First-principles data

PBEsol predicts that diffusion of the Ir vacancy in bulk IrAl (remark: the same calculation in r2SCAN missed its lab check) has a migration energy barrier of 4.57 eV.

r2SCAN gives polar o-HfO$_{2}$ with 6.25% of the cations replaced by Y and 1.56% of the O sites left vacant as compensation (biaxially strained (-1%) (001) film, single Hf$_{30}$Y$_{2}$O$_{63}$ SQS, coherent polarization reversal, O-crossing path through Pbcm (cation planes traversed)) (remark: not checked against measurements) a polarisation switching barrier of 173.1 meV per formula unit, an E$_{reversed}$ − E$_{initial}$ (dopants fixed in place) of 3.0 meV per formula unit and a spontaneous polarization P$_{s}$ (half the switched charge along c) of 67.9 μC/cm2.

HSE06 on r²SCAN geometries predicts that GaAlAs$_{2}$:C (P-4m2, [C] = 6.8×10²⁰ cm⁻³, 3.12% of As sites) (ordered alloy, periodically repeated neutral dopants, lattice constants fixed at the undoped r2SCAN values, no SOC) (remark: not checked against measurements) has an energy separation of the Γ valley from the lowest conduction band minimum in the undoped crystal of 0.051 eV, a doping-induced shift of the Γ valley relative to the conduction band edge of -0.069 eV, an energy of the conduction-band valley on the Γ→M line at 0.94 of its length relative to the CB minimum, undoped host of 0.254 eV and a change on doping in the energy of the conduction valley at 0.94 of the way from Γ to M relative to the band edge of 0.029 eV.

r²SCAN+rVV10 gives an N atom (bonded to 2 C and Ta; one of 4 alike) of intact adsorbed Ta(NMe2)5 on Si(100)-(2×1) with the dangling bond of every dimer atom saturated by one F (adsorption density 0.85 nm⁻²) (remark: at best metastable, as a reacted form is lower) a d(N–C) of 1.46 Å, a d(N–Ta) of 2.04 Å and a height above the topmost non-hydrogen atom of the adsorbate-free surface of 2.5 Å.

rev-vdW-DF2 gives H$_{2}$O$_{2}$* → OOH* + H* on Ir(111) at a MeCp precoverage of 1.9 nm⁻² (surface cell area 1.61 nm²) (remark: this method missed its lab check on clean surfaces' barriers; any barrier to entering the layer is left out) an E$_{TS}$ relative to the gas-phase reactant of -0.29 eV.

r²SCAN+rVV10 predicts that the TiN/o-Hf$_{0.5}$Zr$_{0.5}$O$_{2}$/TiN stack in short circuit ((001)-oriented Pca2_1 film, Ti-terminated (111) electrodes) (8 cation planes thick, ordered alloy, rock-salt TiN strained to fit the film, abrupt single-domain model, polarization counted from cubic fluorite, with 1/2 H added for each outermost cation at its top interface, polarized away from the top interface, at the interface that the polarization points toward) (remark: not checked against measurements; the film became distorted at an interface; the film reconstructed here) has an interfacial Zr–Ti contact density (Zr in the film, Ti in the electrode) of 12.6 per nm², a minimum distance between Zr in the film and Ti in the electrode of 2.87 Å and an average Zr(film)–Ti(electrode) contact distance of 3.30 Å.

B2GP-PLYP-D3(BJ)//ωB97X-D3(BJ) predicts that the gas-phase dissociative ionization e⁻ + Co(acac)(C4H6) → Co(C4H6) + acac⁺ (rearranged) + 2 e⁻ (acac: acetylacetonato, ligand: butadiene) (remark: not checked against measurements; a ground state's spin is unsure) has a thermochemical threshold at 0 K of 12.76 eV.

transition-state theory on HSE06-D3(BJ)//r²SCAN+rVV10 with a CCSD(T) cluster correction gives the reaction O-H* + SiH3(NiPr2) → O-SiH3* + HNiPr2 (first ligand exchange) on dried amorphous SiO2, with strained, exposed Si and 1.4 free OH per nm² (1.45 nm² supercell) (remark: r2SCAN+rVV10 missed its lab check on barriers; a more strongly bound state lies off this path; may bind too strongly, as part of the slab is held; one patch of a glass that a learned potential made; the gas binds more strongly elsewhere, from where a barrier would be higher) a log10 surface reaction rate constant (s⁻¹, from the adsorbed state, 100 °C) of 7.8, a log10 surface reaction rate constant (s⁻¹, from the adsorbed state, 200 °C) of 8.7, a log10 surface reaction rate constant (s⁻¹, from the adsorbed state, 300 °C) of 9.3 and a log10 surface reaction rate constant (s⁻¹, from the adsorbed state, 400 °C) of 9.7.